Within r2SCAN meta-GGA, AuGaSn (P4/nmm) is found to have an enthalpy of formation of -0.11 eV atom⁻¹.
Li2SrTa2O7 (I4/mmm) was studied in r2SCAN meta-GGA, where its enthalpy of formation equals -3.05 eV atom⁻¹.
Within r2SCAN meta-GGA, Ti2Ni2InSb (R3m, No. 160) is found to have an enthalpy of formation of -0.54 eV atom⁻¹.
Within r2SCAN meta-GGA, CeTcFeB6 (Imm2, No. 44) is found to have an enthalpy of formation of -0.51 eV atom⁻¹.
RbSnIBr2 (Pnma, No. 62) was studied in r2SCAN+rVV10, where its enthalpy of formation equals -1.21 eV atom⁻¹.
Within r2SCAN meta-GGA, Ca2Rh3Si5 (Ibam, No. 72) is found to have an enthalpy of formation of -0.84 eV atom⁻¹.
In the lab, TlI (Cmcm) shows a formation enthalpy of -124.3 kJ/mol (298 K). TlI (R-3) was studied in r2SCAN+rVV10, where its enthalpy of formation equals -0.64 eV atom⁻¹.
Within r2SCAN+rVV10, Zn2P2Se6 (R-3, No. 148) is found to have an enthalpy of formation of -0.38 eV atom⁻¹.